compound	symmetry	system	theory	remark	ionization energy [eV]
WSSe	Cm	sheet, 1 layer	PBE+D3(BJ)	doubtful	5.73
SnSiGe$_2$	P3m1	(11$\bar{2}$0) surface, 4.1 Å thick hydrogen-passivated film	DFT (PBEsol)	-	5.41